Computed values

monoclinic hafnium(IV) oxide
functional: PBE0
theoretical E<sub>gap</sub>: 6.3 eV
expt.: band gap = 5.7 eV (monoclinic)

monoclinic MnFe<sub>3</sub>B<sub>4</sub> in Pm, no. 6, -2% equibiaxial strain in (001)
functional: r2SCAN
DOS near E<sub>F</sub> (about ±0.2 eV): 0.513 states/eV per atom
spin polarization ratio near the Fermi energy: -31.18 %
maximum spin magnetic moment on a single atom: 2.187 μB

tetragonal ordered Ga<sub>0.5</sub>Al<sub>0.5</sub>Sb in P-4m2, no. 115, +1% uniaxial deformation along [110]
functional: PET-OMat-S (machine-learned potential)
frequency of the lowest Γ-point optical mode (negative values denote imaginary frequencies): 60.77 cm^-1

orthorhombic Si<sub>2</sub>GeO<sub>6</sub> in C222, no. 21, +0.8% uniaxial deformation along [100]
functional: PBEsol
average volume per atom: 15 Å3/atom

hexagonal ordered Cd<sub>0.5</sub>Zn<sub>0.5</sub>S in P-6m2, no. 187, Amm2 starting geometry
functional: LDA
ΔH<sub>f</sub>: -0.6 eV atom⁻¹

orthorhombic ordered AlP<sub>0.25</sub>As<sub>0.5</sub>Sb<sub>0.25</sub> in Pmm2, no. 25, +1.6% uniaxial deformation along [100]
functional: PBEsol
remark: without LO-TO splitting
maximum zone-center phonon frequency (no LO-TO splitting): 411 cm^-1

orthorhombic strontium tin oxide in Imma, no. 74
functional: PBEsol+D3(BJ)
ΔH<sub>f</sub>: -2.4 eV atom⁻¹

rhombohedral ScIn<sub>2</sub>AlO<sub>6</sub> in R3, no. 146
functional: r2SCAN
ΔH<sub>f</sub>: -2.6 eV atom⁻¹

In2Ga3AlSb6 in Cm, +3.6% shear strain between [010] and [100]
functional: HSE06
remark: doubtful: the step to a band edge, which was taken from another method's bands, may not hold here
theoretical E<sub>gap</sub>: 0.0 eV

orthorhombic HfIrSi<sub>2</sub> in Pmn2<sub>1</sub>, no. 31
functional: PET-MAD-S 1.6 (machine-learned potential)
frequency of the lowest Γ-point optical mode (negative values denote imaginary frequencies): 91.22 cm^-1

trigonal ordered Hg<sub>0.5</sub>Zn<sub>0.5</sub>S in P3m1, no. 156, +2% equibiaxial strain in (11-20)
functional: LDA
theoretical E<sub>gap</sub>: 0.0 eV

chalcopyrite zinc germanium diarsenide, -3% uniaxial deformation along [001]
functional: PBE
frequency of the lowest Γ-point optical mode (negative values denote imaginary frequencies): 64.73 cm^-1

Ca5HfMn4O15 in R-3m
functional: PBE+U
lattice parameter along the a axis: 5.413 angstrom
lattice parameter c: 33.57 angstrom

trigonal ordered AlTe<sub>0.25</sub>Se<sub>0.5</sub>S<sub>0.25</sub> in P3m1, no. 156
functional: SevenNet-l3i5+D3(BJ) (machine-learned potential)
bulk modulus B: 23 GPa

orthorhombic Ba<sub>3</sub>LaTaAl<sub>3</sub>O<sub>12</sub> in Amm2, no. 38
functional: MACE-MPA-0 (machine-learned potential)
ΔH<sub>f</sub>: -3.1 eV atom⁻¹

monoclinic CoPtPd<sub>2</sub>Si<sub>4</sub> in Pm, no. 6
functional: BLYP
ΔH<sub>f</sub>: -0.4 eV atom⁻¹